HSE06 hybrid DFT gives Zr2N2S in P-3m1 a net magnetic moment of 0.0 μB per atom.

r2SCAN+rVV10 predicts that CdIn4Al2As4Se4 in I-4m2, tetragonal has a net magnetic moment of 0.0 μB per atom.

r2SCAN meta-GGA gives trizinc diarsenide in P-1, triclinic a net magnetic moment of 0.0 μB per atom.

r2SCAN+D4 gives TaOBr2 in C2/m a net magnetic moment of 0.0 μB per atom.

r2SCAN meta-GGA gives ScCu7As in P4/nmm a net magnetic moment of 0.0 μB per atom.

r2SCAN+rVV10 gives ScZrSb2 in P4/mmm, tetragonal a net magnetic moment of 0.0 μB per atom.

r2SCAN+U gives Sr2Cu(PO4)2 in C2/m, monoclinic a net magnetic moment of 0.0 μB per atom.

r2SCAN meta-GGA predicts that LuBiO4 in Cmmm, orthorhombic has a net magnetic moment of 0.0 μB per atom.

r2SCAN meta-GGA predicts that Cs2KCrF6 in Fm-3m (remark: the magnetic order is undecided) has a net magnetic moment of 0.3 μB per atom.

r2SCAN+rVV10 gives Ra2Ba4Er3Pa3O18 in C2/m, monoclinic (remark: 4f moments left out) a net magnetic moment of 0.0 μB per atom.

r2SCAN meta-GGA predicts that Nb6InSi in F4132 has a net magnetic moment of 0.0 μB per atom.

r2SCAN meta-GGA predicts that CaNi2CuZn2 in Cmmm, orthorhombic has a net magnetic moment of 0.0 μB per atom.

r2SCAN meta-GGA gives Cs8O in I4/m, tetragonal a net magnetic moment of 0.0 μB per atom.

r2SCANh gives LaBiTc2O10 in Pc, monoclinic a net magnetic moment of 0.0 μB per atom.

r2SCAN+U predicts that CrVF4 in C2/m, monoclinic (remark: the magnetic order is undecided) has a net magnetic moment of 1.2 μB per atom.

r2SCAN meta-GGA predicts that Cu2InSeS2 in Cc, monoclinic has a net magnetic moment of 0.0 μB per atom.

r2SCAN+rVV10 predicts that cesium trichlorogermanate in I-43m, cubic has a net magnetic moment of 0.0 μB per atom.

r2SCAN+U predicts that CaMn4O5 in C2/m, monoclinic has a net magnetic moment of 0.0 μB per atom.

r2SCAN meta-GGA gives Laves phase Mg2Cu3Si a net magnetic moment of 0.0 μB per atom.

r2SCAN+rVV10 predicts that ordered CdSb0.5As1.5 in C2, monoclinic has a net magnetic moment of 0.0 μB per atom.

r2SCAN meta-GGA predicts that NiCu3Be4 in I4/mmm, tetragonal has a net magnetic moment of 0.0 μB per atom.

r2SCAN+U predicts that sodium nickel dioxide in Pmmn, orthorhombic has a net magnetic moment of 0.0 μB per atom.

r2SCAN+rVV10 gives NaMg4Ag3Sb4 in P-43m, cubic a net magnetic moment of 0.0 μB per atom.

r2SCAN meta-GGA gives SnGeO2 in P4mm a net magnetic moment of 0.0 μB per atom.